Calculated properties

Pt2AsTe (#187) by DFT (PBEsol) (remark: doubtful: the cell is unstable against strain in DFT) → single-crystal elastic constant C11 164.6 GPa, single-crystal elastic constant C12 139.1 GPa, single-crystal elastic constant C13 125.1 GPa, single-crystal elastic constant C33 224.2 GPa, single-crystal elastic constant C44 -21.41 GPa
Y2ZrIr3 (#164) by PET-OMat-S (machine-learned potential) → single-crystal elastic constant C11 198.3 GPa, single-crystal elastic constant C12 132.3 GPa, single-crystal elastic constant C13 107.7 GPa, single-crystal elastic constant C33 189.2 GPa, single-crystal elastic constant C44 9.51 GPa
Ge2N2S (I4/mmm) by SG4 (remark: doubtful: the cell is unstable against strain in DFT) → single-crystal elastic constant C11 128.4 GPa, single-crystal elastic constant C12 223.7 GPa, single-crystal elastic constant C13 35.04 GPa, single-crystal elastic constant C33 317.0 GPa, single-crystal elastic constant C44 26.75 GPa
MgTa2Ti (#123) by EAM (force field) → single-crystal elastic constant C11 258.4 GPa, single-crystal elastic constant C12 16.68 GPa, single-crystal elastic constant C13 94.62 GPa, single-crystal elastic constant C33 178.5 GPa, single-crystal elastic constant C44 50.05 GPa